DFT results

Q: What does r2SCAN+rVV10 give for polar orthorhombic (Pca21) HfO2 with uncompensated vacancies on 1.56% of the O sites ((001) film at -2% biaxial strain, Hf32O63 cell, uniform polarization reversal with oxygen crossing the cation planes, through Pbcm) (remark: not checked against measurements)?
A: The switching barrier is 138.5 meV per formula unit, the energy of the reversed state relative to the start, with the dopants left in place is 0.0 meV per formula unit and the spontaneous polarization (half the charge switched along c) is 66.6 μC/cm².

Q: What does r2SCAN+rVV10 give for strontium- and zirconium-codoped wurtzite GaN, with 8.33% and 8.33% of cation sites occupied, respectively (no applied stress, one quasirandom Ga40Sr4Zr4N48 supercell, lowest-energy route found for polarity inversion of 48 f.u., path unconstrained) (remark: not checked against measurements)?
A: The switching barrier is 93.4 meV per formula unit.

Task: estimate the r2SCAN+rVV10 result for Ge-doped polar orthorhombic ZrO2 (Pca2₁) with Ge on 6.25% of cation sites (film orientation (001), -2% biaxial strain, single quasi-random Zr30Ge2O64 supercell, lowest unconstrained path located for switching 32 formula units) (remark: not checked against measurements; the path passes a structure below both polar states).
Answer: switching barrier 7.5 meV per formula unit

Task: estimate the LDA result for polar Pca2₁ ZrO2 containing Sc on 6.25% of cation sites together with compensating O-site vacancies on 1.56% of O sites ((001) thin film, in-plane biaxial strain -1%, one Zr30Sc2O63 quasirandom supercell, homogeneous ferroelectric switching along the Pbcm path in which O²⁻ penetrates the cation planes) (remark: not checked against measurements).
Answer: switching barrier 132.7 meV per formula unit, energy of the reversed state relative to the start, with the dopants left in place 1.4 meV per formula unit and spontaneous polarization (half the charge switched along c) 66.4 μC/cm²

Task: estimate the LDA result for polar orthorhombic Hf0.5Zr0.5O2 (Pca2₁) with N on 6.25% of anion sites, charge-compensated by vacancies on 3.12% of O sites (stress-free boundary conditions, one quasirandom Hf16Zr16O58N4 simulation cell, whole-cell polarization switching that swaps polar and spacer layers) (remark: not checked against measurements).
Answer: switching barrier 50.3 meV per formula unit, energy of the reversed state relative to the start, with the dopants left in place 45.4 meV per formula unit and spontaneous polarization (half the charge switched along c) 46.9 μC/cm²

Task: estimate the r²SCAN result for Ce-doped polar orthorhombic Hf0.5Zr0.5O2 (Pca2₁) with Ce on 6.25% of cation sites (film orientation (111), biaxial strain -2%, one Hf15Zr15Ce2O64 SQS, switching path: uniform, via tetragonal) (remark: not checked against measurements).
Answer: switching barrier 47.7 meV per formula unit, energy of the reversed state relative to the start, with the dopants left in place 9.3 meV per formula unit and spontaneous polarization (half the charge switched along c) 53.4 μC/cm²

Task: estimate the r²SCAN result for polar orthorhombic (Pca21) HfO2 with In on 3.12% of the cation sites and Ta on 3.12% of the cation sites (stress-free, one quasi-random Hf30InTaO64 cell, uniform polarization reversal through the tetragonal structure) (remark: not checked against measurements).
Answer: switching barrier 87.1 meV per formula unit, energy of the reversed state relative to the start, with the dopants left in place -0.7 meV per formula unit and spontaneous polarization (half the charge switched along c) 51.8 μC/cm²

Q: What does r²SCAN give for polar Pca2₁ Hf0.5Zr0.5O2 containing Mg on 3.12% of cation sites together with compensating O-site vacancies on 1.56% of O sites ((111)-oriented film at 0% epitaxial strain, biaxial, one Zr16Hf15MgO63 special quasirandom structure, uniform switching in which polar layers become spacers and vice versa) (remark: not checked against measurements)?
A: The switching barrier is 56.4 meV per formula unit, the energy of the reversed state relative to the start, with the dopants left in place is 17.7 meV per formula unit and the spontaneous polarization (half the charge switched along c) is 48.2 μC/cm².